Within DFT-HSE06, substitutional Au on the Sn site in rutile SnO2 (charge -1, spin 1, about D2h symmetry, nucleus: O with 3 Sn at 2.04 to 2.08 Å, 4.7 Å from the atom with the most spin, mean of 2 alike) (remark: the ground state is unsure) is found to have a local p-channel spin population (PAW-sphere projection) of 0.010 electrons.

Within DD-r2SCAN, C on O's site in MgO [Fm-3m] (net spin 2 μB at charge +2 and 3 μB at charge +1) (remark: one charge is never the lowest (negative U); the carrier changes its orbital on the way; one vibration describes it poorly; from an extrapolated curve; such barriers missed their lab check, and real ones can be far lower) is found to have a Marcus barrier for conduction-band electron capture by the +2 charge state of 0.38 eV, a classical thermal barrier for hole capture from the 1D configuration-coordinate model, starting charge state +1 of 0.16 eV and a Marcus hole-capture barrier, q = +1 of 0.21 eV.

A surface Mo atom (bonded to 10 Mo, and to 3 C of the adsorbate; level with the adsorbate-free surface's top heavy atom) beside intact adsorbed RuCp2 on uncovered (110) face of molybdenum (0.89 nm⁻² coverage) was studied in PBEsol ΔSCF on r2SCAN+rVV10 geometries (remark: its lab check passed, but had no case like this; partly dissociated, with a bond stretched by over 18%), where its binding energy of the Mo 3d5/2 photoemission line (zero at the Fermi level, calibrated using one measured line) equals 227.69 eV and its Mo 3d5/2 relative binding energy (substrate line set to zero) equals -0.20 eV.

the reaction Ir(acac)3* → Ir(CH3C(O)CC(CH3)O)(acac)2* + H* on Ir(111) precovered with 3.7 CO per nm² (1.61 nm² cell, acac: acetylacetonate) was studied in harmonic transition-state theory on optB88-vdW//rev-vdW-DF2 (remark: the same calculation in rev-vdW-DF2 missed its lab check on clean surfaces' barriers; may be too fast, as any rise to the separated fragments isn't counted), where its base-10 logarithm of the forward reaction rate constant in s⁻¹ at 200 °C equals 7.5, its base-10 logarithm of the forward reaction rate constant in s⁻¹ at 300 °C equals 8.5 and its base-10 logarithm of the forward reaction rate constant in s⁻¹ at 400 °C equals 9.3.